Computed values

formula & case & theory & remark & reaction enthalpy at 298 K [eV] \\
\hline
reaction Mo(CH2CHCH2)Cp(CO)2(g) + 9 O2(g) → Mo(s) + 10 CO2(g) + 5 H2(g) & - & ωB97M(2) with measured sublimation enthalpies & the same calculation in ωB97M-V missed its lab check & -38.36 \\
the reaction Ru(C2H5)Cp(CO)2(g) + 8 O2(g) → Ru(s) + 9 CO2(g) + 5 H2(g) & - & ωB97M-V with measured sublimation enthalpies & this method missed its lab check & -33.98 \\
reaction Rh(acac)3(g) + 9 H2O(g) → Rh(s) + 15 CO(g) + 39/2 H2(g) & acac: acetylacetonate & ωB97M(2) with measured sublimation enthalpies & the same calculation in ωB97M-V missed its lab check & 16.92 \\
reaction MoOCl4(g) + 4 SiH3CH3(g) → MoSi2(s) + 2 SiCl2(g) + CO(g) + 15/2 H2(g) + 3 CH3(g) & - & ωB97M(2) with measured sublimation enthalpies and rev-vdW-DF2's formation energy of the solid & the same calculation in ωB97M-V missed its lab check & 6.16 \\
the reaction Ni(PF3)4(g) + 2 SiH2I2(g) → NiSi2(s) + 4 PF3(g) + 4 HI(g) & - & ωB97M-V with measured sublimation enthalpies and rev-vdW-DF2's formation energy of the solid & this method missed its lab check & 2.20 \\
reaction 3 IrF6(g) + 19/2 SiH3N(CH3)2(g) → Ir3Si5(s) + 9/2 SiF4(g) + 19/2 HN(CH3)2(g) + 19/2 H2(g) & - & ωB97M(2) with measured sublimation enthalpies and rev-vdW-DF2's formation energy of the solid & the same calculation in ωB97M-V missed its lab check & -47.68 \\
IrF6(g) + 3/2 N2H4(g) → Ir(s) + 3/2 N2(g) + 6 HF(g) & - & ωB97M-V with measured sublimation enthalpies & this method missed its lab check & -8.62 \\
reaction Ti(CH3CH(CH3)O)4(g) + 3 Al(CH3)3(g) → Al3Ti(s) + 4 CH3C(CH3)O(g) + 3 CH3CCH(g) + 19/2 H2(g) & - & ωB97M-V with measured sublimation enthalpies and rev-vdW-DF2's formation energy of the solid & this method missed its lab check & 12.74 \\
reaction Rh(acac)(CO)2(g) + 1/2 [AlCl3]2(g) + 2 H2(g) → RhAl(s) + CH3CCC(CH3)O(g) + 2 CO(g) + 3 HCl(g) + H2O(g) & acac: acetylacetonate & ωB97M(2) with measured sublimation enthalpies and rev-vdW-DF2's formation energy of the solid & the same calculation in ωB97M-V missed its lab check & 4.09 \\
reaction Ta(CH3O)5(g) + 2 SiH3CH3(g) → TaSi2(s) + 5 CO(g) + 19/2 H2(g) + 2 CH4(g) & - & CCSD(T) with measured sublimation enthalpies and rev-vdW-DF2's formation energy of the solid & - & 6.39 \\
reaction 2 NiCp2(g) + 3/2 SiH3Cl(g) → Ni2Si(s) + 4 CpH(g) + 1/2 SiHCl3(g) & - & CCSD(T) with measured sublimation enthalpies and rev-vdW-DF2's formation energy of the solid & - & -2.24 \\
reaction NbCp(CO)4(g) + 2 SiH3N(CH3)2(g) → NbSi2(s) + 2 CH3NCH2(g) + 5/3 CH3CCH(g) + 4 CO(g) + 19/6 H2(g) & - & CCSD(T) with measured sublimation enthalpies and rev-vdW-DF2's formation energy of the solid & - & 4.74 \\
reaction Ru(Me-amd)2(CO)2(g) + 3 [AlH(CH3)2]2(g) → RuAl6(s) + 2 CH3CHNCH3(g) + CH2NH(g) + HCN(g) + 2 CO(g) + 3 H2(g) + 12 CH3(g) & Me-amd: N,N'-dimethylacetamidinate & ωB97M-V with measured sublimation enthalpies and rev-vdW-DF2's formation energy of the solid & this method missed its lab check & 24.05 \\
reaction Ni(dmap)2(g) + 1/2 Si2Cl6(g) → NiSi(s) + CH3N(CH3)CH2C(CH3)O(g) + CH3NCH2(g) + 3/2 C2H2(g) + 3 HCl(g) + H2O(g) & dmap: 1-dimethylamino-2-propoxide & ωB97M-V with measured sublimation enthalpies and rev-vdW-DF2's formation energy of the solid & this method missed its lab check & 5.82 \\
reaction Co(CO)3(NO)(g) + SiHCl3(g) + 7/2 H2(g) → CoSi(s) + 3 CO(g) + 3 HCl(g) + NH3(g) + H2O(g) & - & ωB97M(2) with measured sublimation enthalpies and rev-vdW-DF2's formation energy of the solid & the same calculation in ωB97M-V missed its lab check & 1.34 \\
reaction WOF4(g) + 5 SiH3Cl(g) → WSi2(s) + 2 SiF2(g) + SiO(g) + 5 H2(g) + 5 HCl(g) & - & ωB97M(2) with measured sublimation enthalpies and rev-vdW-DF2's formation energy of the solid & the same calculation in ωB97M-V missed its lab check & 3.26 \\
reaction 3 Mo(CO)6(g) + SiCl4(g) + 2 H2(g) → Mo3Si(s) + 18 CO(g) + 4 HCl(g) & - & CCSD(T) with measured sublimation enthalpies and rev-vdW-DF2's formation energy of the solid & - & 9.33 \\
reaction 6 AlH3(N(CH3)3)(g) + 4 Ti(CH3)Cl3(g) → TiAl2(s) + 3 TiCl4(g) + 4 AlH2(CH3)(g) + 6 N(CH3)3(g) + 5 H2(g) & - & ωB97M(2) with measured sublimation enthalpies and rev-vdW-DF2's formation energy of the solid & the same calculation in ωB97M-V missed its lab check & 2.61 \\
the reaction TiI4(g) + 4 SiH2I2(g) → TiSi2(s) + 2 SiI2(g) + 8 HI(g) & - & CCSD(T) with measured sublimation enthalpies and rev-vdW-DF2's formation energy of the solid & - & 7.21 \\